Calculated properties

Crystal, Symmetry, System, Method, Remark, Result
B-Ta2O5, C2/c, Co substitutional on Ta, HSE06, less sure for a partly filled d or f shell; the host's gap is unsure; this method missed its lab check, ε(4+/-) − E_v 1.24 eV; E_c − ε(4+/-) 3.51 eV; ε(-/2-) − E_v 1.27 eV; E_c − ε(-/2-) 3.48 eV; ε(2-/3-) − E_v 2.46 eV; E_c − ε(2-/3-) 2.29 eV
α-Al2O3, R-3c, "N-vacancy pair (N_O–V_O), N↑ − N↓ equivalent to 1 μB at q = +2 and 0 μB at q = +1, higher-lying local minimum at q = +2", HSE06, -, ε(2+/+) − E_v 1.68 eV; E_c − ε(2+/+) 6.43 eV
excess Co atom dissolved in P-doped SiO2 glass with P:Si of 1:8, -, "cell average, taking the minimum-energy configuration from each cell", r²SCAN, not checked against measurements; the glass is a bond-switching model; charge or spin leaves the guest in some cells; an electronic state is unsure; inside a band, ε(3+/2+) − E_v -1.36 eV
2H-WSe2, -, "Se monovacancy, overall spin moment 0 μB when the defect charge is 0, 1 μB when it is -1", r²SCAN, this method missed its lab check, ε(0/-) − E_v 0.97 eV; E_c − ε(0/-) 0.11 eV
interstitially incorporated Ga in amorphous Zn2SiO4, -, "cell average, taking the minimum-energy configuration from each cell", r2SCAN+rVV10 on r2SCAN geometries, "not checked against measurements; a learned potential made the glass; a charge between them is left out, as it didn't stay on the guest", ε(3+/+) − E_v 1.75 eV
Aurivillius-phase SrBi2Ta2O9, Cmc21, Cr on Ta's site, HSE06, less sure for a partly filled d or f shell; a charge may not be stable; the host's gap is unsure; this method missed its lab check, ε(0/-) − E_v 1.34 eV; E_c − ε(0/-) 2.42 eV; ε(-/2-) − E_v 1.53 eV; E_c − ε(-/2-) 2.23 eV
wurtzite BeO, -, "F substitutional on O, overall spin moment 0 μB when the defect charge is -1, 1 μB when it is -2", DD-r2SCAN, one charge is never the lowest (negative U), ε(-/2-) − E_v 10.65 eV; E_c − ε(-/2-) 1.06 eV
In3AlAs4, P-43m, "interstitial Li, ordered phase of the alloy", HSE06 + a hydrogenic model with r2SCAN's band mass, "a lower state may be missing; spin-orbit coupling matters here, and is left out; this method missed its lab check", ε(+/0) − E_v 1.04 eV; E_c − ε(+/0) 0.00 eV
HfSiO4, I41/amd, "F on O's site, net spin 0 μB at charge +1 and 1 μB at charge 0", DD-r2SCAN, one charge is never the lowest (negative U), ε(+/0) − E_v 7.05 eV; E_c − ε(+/0) 1.53 eV
GaAs, -, "interstitial Rh, overall spin moment 2 μB when the defect charge is +1, 1 μB when it is 0", HISS, this method missed its lab check, ε(+/0) − E_v 1.01 eV; E_c − ε(+/0) 0.71 eV
MgZn7Se8, F-43m, "Rh substitutional on Zn, ordered alloy, Wyckoff position 4b, coordinated by 4 Se at an average distance of 2.47 Å", r2SCAN with HSE06 band edges, less sure for a partly filled d or f shell; a charge may not be stable; the host's gap may be too narrow, ε(2+/+) − E_v 0.15 eV; E_c − ε(2+/+) 2.35 eV
a vacancy of B beside O on N's site in free-standing monolayer h-BN, -, -, HSE06, such values missed their lab check, ε(0/-) − E_v 2.90 eV; vacuum-referenced (0/-1) charge transition level -3.67 eV